First-principles data

amorphous InZnO_x (In/Zn = 5/1), In atom (bonded to 5 O at 2.12 to 2.22 Å), non-defective cell, melt-quench realization 4; HSE06 on r2SCAN geometries (remark: such values missed their lab check, which had only other elements; a learned potential made the glass); quadrupole coupling C_Q of ¹¹⁵In 213 MHz
amorphous In-Ga-Zn-O (In:Ga:Zn = 2:1:1), In atom (bonded to 7 O; 2.95 Å from the defect) at interstitial H (charge -1; as a hydroxyl; nearest metals Ga at 2.2 Å, Zn at 2.3 Å, In at 2.4 Å, In at 3.0 Å and In at 3.0 Å); DFT-r2SCAN (remark: such values missed their lab check, which had only other elements; a learned potential made the glass; it may ionize in a larger cell; metals trap two of the electrons, and in HSE06 such forms are almost never as stable as charge +1); quadrupole coupling C_Q of ¹¹⁵In -320 MHz; field-gradient asymmetry η 0.70
amorphous InZnO_x (In/Zn = 1/1), In atom (bonded to 6 O; 3.97 Å from the defect) at an O vacancy holding two H (charge 0; as two H on metals; the missing O was bonded to 3 In; nearest metals In at 1.9 Å, In at 2.3 Å, In at 2.4 Å, Zn at 3.2 Å and Zn at 3.3 Å); HSE06 on r2SCAN geometries (remark: such values missed their lab check, which had only other elements; a learned potential made the glass; includes a lasting rearrangement of the glass); quadrupole coupling C_Q of ¹¹⁵In 116 MHz
amorphous In-Ga-Zn-O (In:Ga:Zn = 1:1:2), In atom (bonded to 5 O; to 6 O without the defect; 2.77 Å from the defect) at an O vacancy (charge +2; the missing O was bonded to 2 In, 1 Ga and 1 Zn; nearest metals In at 2.3 Å, Zn at 2.5 Å, Ga at 2.8 Å, In at 2.8 Å and Ga at 3.0 Å); HSE06 on r2SCAN geometries (remark: such values missed their lab check, which had only other elements; a learned potential made the glass); quadrupole coupling C_Q of ¹¹⁵In 388 MHz
amorphous In-Ga-Zn-O (In:Ga:Zn = 2:1:3), In atom (bonded to 5 O at 2.05 to 2.18 Å), non-defective cell, melt-quench realization 7; DFT-r2SCAN (remark: such values missed their lab check, which had only other elements; a learned potential made the glass); quadrupole coupling C_Q of ¹¹⁵In 159 MHz; field-gradient asymmetry η 0.15
amorphous In-Ga-Zn-O (In:Ga:Zn = 3:1:2), In atom (with a share of the trapped electrons; neighbours O at 2.18, 2.24 and 2.33 Å; nearest metal Zn at 3.04 Å; 1.95 Å from the defect) at an O vacancy holding one H (charge -1; as H on metal; the missing O was bonded to 3 In; nearest metals In at 1.9 Å, In at 2.2 Å, In at 2.2 Å, Zn at 3.5 Å and Zn at 3.5 Å); LAK on r2SCAN geometries (remark: such values missed their lab check, which had only other elements; a learned potential made the glass; it may ionize in a larger cell; metals trap two of the electrons, and in HSE06 such forms are almost never as stable as charge +1; includes a lasting rearrangement of the glass); quadrupole coupling C_Q of ¹¹⁵In 182 MHz; field-gradient asymmetry η 0.59
amorphous InZnO_x (In/Zn = 1/2), In atom (bonded to 5 O; 3.21 Å from the defect) at interstitial H (charge -1; as a hydroxyl; nearest metals Zn at 2.3 Å, Zn at 2.4 Å, In at 2.8 Å, Zn at 3.0 Å and In at 3.0 Å); HSE06 on r2SCAN geometries (remark: such values missed their lab check, which had only other elements; a learned potential made the glass; it may ionize in a larger cell; metals trap two of the electrons, and in HSE06 such forms are almost never as stable as charge +1); quadrupole coupling C_Q of ¹¹⁵In 266 MHz
InGaZnO₄ in the amorphous phase, In atom (bonded to 6 O; 2.48 Å from the defect) at interstitial H (charge +1; as a hydroxyl; nearest metals In at 2.5 Å, Zn at 2.5 Å, Zn at 2.5 Å, Ga at 2.8 Å and Zn at 3.1 Å); LAK on r2SCAN geometries (remark: such values missed their lab check, which had only other elements; a learned potential made the glass); quadrupole coupling C_Q of ¹¹⁵In 256 MHz
amorphous InGaO_x (In/Ga = 2/1), In atom (bonded to 6 O at 2.05 to 2.32 Å), non-defective cell, melt-quench realization 4; DFT-r2SCAN (remark: such values missed their lab check, which had only other elements; a learned potential made the glass); quadrupole coupling C_Q of ¹¹⁵In -195 MHz; field-gradient asymmetry η 0.63
amorphous In-Ga-Zn oxide (In:Ga:Zn = 4:1:1), In atom (bonded to 5 O at 2.02 to 2.23 Å), defect-free, quenched sample 6; DFT-r2SCAN (remark: such values missed their lab check, which had only other elements; a learned potential made the glass; the sign means little, as η is near 1); quadrupole coupling C_Q of ¹¹⁵In -164 MHz; field-gradient asymmetry η 0.92
amorphous In-Ga-Zn-O (In:Ga:Zn = 3:1:1), In atom (bonded to 6 O at 2.09 to 2.37 Å) (the higher in coupling of 2 such), non-defective cell, melt-quench realization 6; DFT-r2SCAN (remark: such values missed their lab check, which had only other elements; a learned potential made the glass); quadrupole coupling C_Q of ¹¹⁵In 218 MHz; field-gradient asymmetry η 0.63
amorphous In-Ga-Zn-O (In:Ga:Zn = 5:1:6), In atom (bonded to 5 O; 3.86 Å from the defect) at interstitial H (charge +1; as a hydroxyl; nearest metals Zn at 2.4 Å, Ga at 2.6 Å, Zn at 2.6 Å, Zn at 2.7 Å and In at 2.8 Å); DFT-r2SCAN (remark: such values missed their lab check, which had only other elements; a learned potential made the glass); quadrupole coupling C_Q of ¹¹⁵In -256 MHz; field-gradient asymmetry η 0.73